[PET-OMat-S (machine-learned potential)] ordered Mg₀.₂Zn₀.₈Se₀.₄Te₀.₆ (R3m, No. 160), constrained to the MgCd₄Se₂Te₃ lattice (remark: without LO-TO splitting): ω_max(Γ) = 231 cm⁻¹
[hybrid DFT (HSE06)] ScSbNi₂O₆ (R3, No. 146) (remark: not the ground state): magnetic moment = 0.4 μ_B/atom
[OFR2] BaRbBO₃ (C2/m, No. 12): heat of formation = -2.5 eV atom⁻¹
[PET-OMat-S (machine-learned potential)] ordered Ga₀.₂₅In₀.₇₅As₀.₇₅Sb₀.₂₅ (Cm, No. 8): min. optical phonon freq. at Γ (imag. as negative) = 40.36 cm⁻¹
[DFT (PBEsol)] AuAgBa₂O₄ (C2/m, No. 12), +1.12% shear, axes [100] and [001]: computed VBM–CBM gap = 0.6 eV
[hybrid DFT (HSE06)] Ta3Pb (P4/mmm) (remark: without LO-TO splitting): ω_max(Γ) = 190 cm⁻¹
[WC] Ni₂Co₅Mn (I4/mmm, No. 139), constrained to the MnCo₅Pt₂ lattice: computed VBM–CBM gap = 0.0 eV
[DFT (PBEsol)] InIrLi₂ (F4̄3m, No. 216): near-Fermi-level density of states (DOS, window half-width ≈ 0.2 eV) = 0.312 states/eV per atom, avg. Fermi velocity v_F = 7.959 10⁵ m/s, Drude ħω_p (rms average over x, y and z) = 6.049 eV, (ρλ)_avg over directions = 11.38 10⁻¹⁶ Ω m²
[DFT (PBEsol)] Cd₂Cu₂Ba₂S₅ (C2/m, No. 12): harmonic average of the effective mass of holes over crystal directions = 0.615 mₑ, shear modulus (VRH average) = 23.92 GPa, Young's modulus (Voigt–Reuss–Hill average) = 61.50 GPa, Poisson's ratio ν_H in the Hill approximation = 0.285, polycrystalline longitudinal sound velocity = 3.850 km/s
[DFT (PBEsol)] SbTe2 (C2/m), on the lattice of AsTe2: near-Fermi-level density of states (DOS, window half-width ≈ 0.2 eV) = 0.395 states/eV per atom
[DFT (r2SCAN)] Fe₂BaC₂ (I4/mmm, No. 139) (remark: without LO-TO splitting): ω_max(Γ) = 609 cm⁻¹
[hybrid DFT (HSE06)] ordered In₂STe₀.₅Se₁.₅ (P1, No. 1): computed VBM–CBM gap = 1.8 eV
[DFT (r2SCAN)] ordered Sc₀.₂₅Ga₀.₂₅Al₀.₅N (P4̄2m, No. 111), (001) plane strained biaxially by +1%: computed VBM–CBM gap = 3.4 eV
[hybrid DFT (HSE06)] ordered Ge₀.₂₅Si₀.₇₅ (P2/m, No. 10): atomic volume = 21 A^3/atom
[RPA@r2SCAN] BiSnAu (F4̄3m, No. 216): heat of formation = 0.0 eV atom⁻¹
[hybrid DFT (HSE06)] LaCa₂S₃ (P3̄m1, No. 164): atomic volume = 24 A^3/atom